DFT results

Al₃Ru₂ (space group No. 139), Ti incorporated on the Ru sublattice, 1/10 substitution | HSE06 (remark: doubtful: it includes the strain energy of another functional's geometry) | substitutional energy 1.4 eV
RhV (space group No. 123), Cd incorporated on the Rh sublattice, 1/16 substitution | r2SCAN+D3(BJ) | substitutional energy 1.5 eV
As₂SSe₂ (space group No. 12), Si incorporated on the As sublattice (6-fold site), 1/12 substitution | HSE06+D3(BJ) (remark: doubtful: it includes the strain energy of another functional's geometry) | substitutional energy -0.4 eV
CaCs₂Cl₂I₂ (space group No. 139), Br incorporated on the I sublattice, 1/10 substitution | r2SCAN+D3(BJ) | substitutional energy -0.5 eV
SnZrSe₄ (space group No. 31), Ta incorporated on the Zr sublattice, 1/4 substitution | MACE-MPA-0 (machine-learned potential) (remark: doubtful: it includes the strain energy of another functional's geometry) | substitutional energy 1.3 eV
Hf3TiAs4 (space group P3m1), Zr substituting for Ti, 1 in 4 | r2SCAN | substitutional energy -0.4 eV
Cs2CaCd2O4 (space group C2/m), As substituting for O (6-fold site), 1 in 12 | AM05 (remark: doubtful: it includes the strain energy of another functional's geometry) | substitutional energy 4.3 eV
AlCuSeTe (space group No. 9), P incorporated on the Te sublattice, 1/10 substitution | r2SCAN+D4+SOC (remark: doubtful: it includes the strain energy of another functional's geometry) | substitutional energy 0.5 eV
Cu4Sn3Bi (space group Pmm2), Sb substituting for Bi, 1 in 4 | PBEsol | substitutional energy -0.3 eV
AlLaO₃ (space group No. 74), Ga incorporated on the Al sublattice, 1/12 substitution | HSE06 | substitutional energy 3.3 eV
alpha-Mg₂C₃, Zn incorporated on the C sublattice (2-fold site), 1/24 substitution | LDA (remark: doubtful: it includes the strain energy of another functional's geometry) | substitutional energy 4.7 eV
AlNiHf (space group No. 189), Ag incorporated on the Ni sublattice (6-fold site), 1/9 substitution | r2SCAN | substitutional energy 2.0 eV
SnSi4 (space group C2/c), As substituting for Si (site 2 of 4), 1 in 24 | r2SCAN+rVV10 (remark: doubtful) | substitutional energy 0.2 eV
Pd₇Ir (space group No. 225), Li incorporated on the Ir sublattice, 1/4 substitution | PBEsol | substitutional energy -1.0 eV
Mo₇W (space group No. 166), Nb incorporated on the Mo sublattice (site 1 of 3), 1/28 substitution | HSE06 (remark: doubtful: it includes the strain energy of another functional's geometry) | substitutional energy -0.4 eV
IrRuMo₃W₃ (space group No. 146), Cu incorporated on the Ir sublattice, 1/4 substitution | PET-OMat-S (machine-learned potential) | substitutional energy 1.2 eV
GaS (space group No. 166), Ta incorporated on the Ga sublattice, 1/14 substitution | LDA (remark: doubtful: it includes the strain energy of another functional's geometry) | substitutional energy 2.5 eV
PtAuCuIn (space group I-4m2), Fe substituting for Pt, 1 in 8 | r2SCAN+rVV10 (remark: doubtful: it includes the strain energy of another functional's geometry) | substitutional energy 1.5 eV
wolframite-type MoMgO₄, vanadium incorporated on the Mo sublattice, 1/4 substitution | r2SCAN | substitutional energy 1.3 eV
Hf2Nb2WC5 (space group R3m), N substituting for C (next to 3 Hf and 3 W), 1 in 20 | r2SCAN | substitutional energy -1.3 eV
MgPb2Sn2S5 (space group R3m), As substituting for S (site 3 of 5), 1 in 15 | r2SCAN+rVV10 | substitutional energy 1.7 eV
Mg₂SiO₄ (space group No. 227), Zn incorporated on the Si sublattice, 1/8 substitution | r2SCAN+D4 | substitutional energy 9.1 eV
Ga₅In₃P₂As₆ (space group No. 8), Se incorporated on the As sublattice (site 2 of 6), 1/18 substitution | BEEF-vdW (remark: doubtful) | substitutional energy -0.1 eV
GaTi₂N MAX phase, Mo incorporated on the Ti sublattice, 1/16 substitution | HSE06 | substitutional energy 2.0 eV